Compound, Space group, Case, Theory, Remark, Surface energy [J/m2]
(010)-oriented Cd2HgSSe2 surface, "Cmc21, No. 36", 7.4 Å thick layer, PBEsol, -, 0.26
(010)-oriented Cr4Ni surface, "Fmmm, No. 69", 5.8 Å thick layer, MEAM (force field), -, 2.15
(11-20)-oriented FeINaO6 surface, "P312, No. 149", 5.0 Å thick layer, HSE06, doubtful: it includes the strain energy of another functional's geometry, 0.71
(010)-oriented Nb3V5 surface, "Cmmm, No. 65", 11.1 Å thick layer, HSE06, doubtful: it includes the strain energy of another functional's geometry, 2.55
(11-20)-oriented AgPdS4V2 surface, "P-3m1, No. 164", 7.8 Å thick layer, PET-OMat-S (machine-learned potential), -, 0.88
(001)-oriented KNaO2Zn surface, "C2/c, No. 15", 8.9 Å thick layer, r2SCAN, -, 0.55
(110)-oriented Ag2Au5 surface, "C2/c, No. 15", 9.3 Å thick layer, SG4, doubtful: it includes the strain energy of another functional's geometry, 1.18
YPt2Cu2, I4/mmm, "(100) surface, 3.7 Å film", r2SCAN, -, 1.52
(010)-oriented Ag4AuPd surface, "C2/m, No. 12", 6.1 Å thick layer, r2SCAN, -, 1.16
(100)-oriented Ag2Co3Cu2 surface, "I4mm, No. 107", 4.0 Å thick layer, HISS, doubtful: it includes the strain energy of another functional's geometry, 1.18
(110)-oriented Co3Ir4Ru surface, "P4/mmm, No. 123", 9.3 Å thick layer, PET-OMat-S (machine-learned potential), -, 2.79
TiVC, R3m, "(11-20) surface, 6.0 Å film", r2SCAN, -, 3.10
YAuAgIn, F-43m, "(110) surface, 9.7 Å film", TM, doubtful: it includes the strain energy of another functional's geometry, 1.33
(101)-oriented SbTi3 surface, "I4/mcm, No. 140", 7.0 Å thick layer, HISS, doubtful: it includes the strain energy of another functional's geometry, 1.67
(001)-oriented Ag2Mg4Sr surface, "P42/mnm, No. 136", 4.6 Å thick layer, r2SCAN, -, 0.83
(110)-oriented zinc blende cadmium selenide surface, "F-43m, No. 216", 6.5 Å thick layer, LDA, -, 0.46